Simulation summary

HSE06//r²SCAN+rVV10 gives bare amorphous Al2O3 (remark: one small patch, and a learned potential made the glass; a thin slab's edges, which may be those of its other face) a valence band maximum relative to vacuum of -8.03 eV and an absolute CBM position (vacuum level at 0) of -2.64 eV.